[HSE06] SrCu2Al9 [P6/mmm] (remark: doubtful: it includes the strain energy of another functional's geometry): energy of formation = -0.11 eV/atom
[r2SCAN+D3(BJ)] Ba2SeH2 [I4/mmm]: energy of formation = -1.33 eV/atom
[LDA] Ba3Ca3Bi2SbH3 [R32]: energy of formation = -0.97 eV/atom
[r²SCAN] hexagonal zirconium(II) oxide [P-62m]: energy of formation = -2.91 eV/atom